| Crystal | Symmetry | Case | Method | Remark | Result |
|---|---|---|---|---|---|
| Ti$_{2}$NbTe$_{5}$Se | No. 8 | - | HSE06 | doubtful: it includes the strain energy of another functional's geometry | energy of mixing from NbTi2Te6 and NbTi2Se6 in the C2/m structure -1.124 meV/atom |
| BiNiF$_{5}$ | No. 15 | lead atom occupying a bismuth lattice site, 1/4 substitution | r²SCAN+rVV10 | not the ground state | net spin moment of the cell 7 μB; largest spin moment on one atom 1.704 μB |
| InRhGd$_{4}$ | No. 216 | - | MACE-MPA-0 (machine-learned potential) | - | energy of formation -0.52 eV/atom |
| Ga$_{3}$Fe | No. 136 | - | LDA | - | calculated widest gap near the Fermi level 0.437 eV; calculated gap between filled and empty levels 0.437 eV |
| TiCr$_{2}$MnSe$_{6}$ | No. 146 | tin atom occupying a chromium lattice site (site 1 of 2), 1/6 substitution | B3PW91 | doubtful | largest spin moment on one atom 4.393 μB |
| Ga$_{4}$NP$_{2}$Sb | No. 156 | - | r2SCAN | - | volume 19.9 Å³/atom |
| Ga$_{4}$Cu$_{3}$La$_{2}$Ge | No. 115 | neutral copper vacancy (4-fold site), supercell of 40 atoms | r2SCAN | - | mean outward shift of the defect site's first shell of neighbours 0.086 Å; largest shift of a host atom 0.104 Å |
| Al$_{6}$AgNiTi$_{4}$ | No. 44 | neutral aluminum vacancy (site 2 of 6), supercell size: 24 atoms, reference: pure elements | HSE06 | doubtful: it includes the strain energy of another functional's geometry | defect formation energy 1.63 eV |
| NbTaBa$_{2}$O$_{6}$ | No. 225 | - | SevenNet-l3i5 (machine-learned potential) | - | shear modulus (Hill average) 75.99 GPa; Young's modulus (Hill average) 198.1 GPa; elastic constant C11 309.2 GPa; elastic constant C12 97.57 GPa; elastic constant C44 60.73 GPa; Poisson's ratio (Hill average) 0.304 |
| Cu$_{7}$Ag$_{3}$(110) slab | No. 123 | 6.0 Å thin film | r2SCAN | - | mean distance to the nearest neighbour 2.508 Å; distance between the film's outermost nuclei 4.120 Å; shortest distance between two atoms 2.374 Å |
| NbTa$_{7}$N$_{4}$ | No. 156 | neutral tantalum vacancy (site 5 of 7), supercell of 48 atoms | r²SCAN+SOC | - | density of states within about 0.4 eV of the Fermi level 0.414 states/eV per atom |
| InAg$_{7}$ | No. 225 | zinc atom occupying an indium lattice site, 1/4 substitution | PBEsol | - | density of states within about 0.4 eV of the Fermi level 0.252 states/eV per atom |
| Ga$_{6}$PAs$_{2}$Sb$_{3}$ | No. 156 | - | HSE06 | - | calculated gap between filled and empty levels 0.035 eV |
| AuCaBaO$_{2}$Cl | No. 10 | - | HSE06 | - | energy of formation -2.15 eV/atom |
| TaCo | Cmcm | (110) surface, 4.2 Å film | vdW-DF2 | - | density of states within about 0.2 eV of the Fermi level 1.083 states/eV per atom |
| V3Se4 | P63/m | (0001) surface, 8.3 Å film | PBEsol | - | work function 4.66 eV |
| Ru6CoRhAl8 | Cmmm | - | LDA | doubtful | density of states within about 0.4 eV of the Fermi level 0.657 states/eV per atom |
| Al$_{6}$Cu$_{2}$CoIr | No. 156 | neutral antisite cobalt on the aluminum sublattice (next to 6 Al, 3 Co and 3 Cu), supercell of 40 atoms | LDA | - | density of states within about 0.4 eV of the Fermi level 0.381 states/eV per atom; spin polarisation near the Fermi level -17.73 %; largest spin moment on one atom 1.517 μB |
| Ga$_{6}$YCa$_{2}$(10-10) slab | No. 191 | 12.7 Å thin film | WC | - | work function 4.07 eV |
| Sr$_{3}$SSe$_{2}$(010) slab | No. 71 | 12.3 Å thin film | PBEsol | - | calculated smallest direct gap 2.134 eV |
| Co$_{5}$Se$_{8}$ | No. 119 | neutral hydrogen interstitial defect, supercell of 26 atoms | HSE06 | - | density of states within about 0.4 eV of the Fermi level 0.281 states/eV per atom |
| Ag3ZnIn8 | Pm-3m | (111) surface, 11.3 Å film | PBEsol | - | work function 4.06 eV |
| CuAg$_{6}$Au$_{5}$ | No. 71 | neutral gold vacancy (site 2 of 3), supercell size: 36 atoms, reference: pure elements | PBEsol | - | defect formation energy 1.05 eV |
| Sn$_{2}$InAg$_{5}$Au$_{4}$ | No. 156 | gallium atom occupying a tin lattice site (site 1 of 2), 1/8 substitution | r²SCAN+SOC | doubtful: it includes the strain energy of another functional's geometry | substitution energy -0.54 eV |